Within r2SCAN ΔSCF on r2SCAN+rVV10 geometries, a surface Zr atom (bonded to 7 O, and to Cl of the adsorbate; 1.1 Å below the adsorbate-free surface's top heavy atom) beside reacted Si(nPr)Cl3 (split into C3H7Cl2Si (on O and Zr) and Cl (on Zr)) on surface-hydroxylated m-ZrO2(-111) (4.5 OH_br/nm²) (adsorption density 0.75 nm⁻²) (remark: its lab check passed, but had no case like this; its calibration, in a metal, may not carry over; other products may be lower; less sure for a transition metal in a compound) is found to have a Zr 3d5/2 BE (vs. E_vac of the adsorbate-free surface, one-point calibration to experiment) of 186.43 eV. A Zr atom (in C9H24N3Zr; bonded to 3 N, and to 2 O of the surface) of the adsorbed product of the step O-H* + Zr(NEtMe)4 → O-Zr(NEtMe)3* + HNEtMe on α-cristobalite SiO2(101) with 4.9 single silanols per nm² (coverage 0.61 per nm²) was studied in r2SCAN ΔSCF on r2SCAN+rVV10 geometries (remark: its lab check passed, but had no case like this; its calibration, in a metal, may not carry over; the product may have lower forms; less sure for a transition metal in a compound), where its Zr 3d5/2 BE (vs. E_vac of the adsorbate-free surface, one-point calibration to experiment) equals 186.04 eV. Within PBEsol ΔSCF on r2SCAN+rVV10 geometries, a Zr atom (bonded to 4 Cl, and to 2 O of the surface) of intact adsorbed ZrCl4 on clean a-InGaZnO4 slab (adsorption density 0.86 nm⁻²) (remark: its lab check passed, but had no case like this; one small patch, and a learned potential made the glass; its calibration, in a metal, may not carry over; less sure for a transition metal in a compound) is found to have a Zr 3d5/2 BE (vs. E_vac of the adsorbate-free surface, one-point calibration to experiment) of 187.86 eV. Within r2SCAN ΔSCF on r2SCAN+rVV10 geometries, a Zr atom (bonded to 4 I, and to 3 O of the surface) of intact adsorbed ZrI4 on surface-hydroxylated (0001) α-Al2O3 (areal density of bridging OH = 15.3 nm⁻²) (adsorption density 0.73 nm⁻²) (remark: its lab check passed, but had no case like this; its calibration, in a metal, may not carry over; less sure for a transition metal in a compound) is found to have a Zr 3d5/2 BE (vs. E_vac of the adsorbate-free surface, one-point calibration to experiment) of 186.12 eV.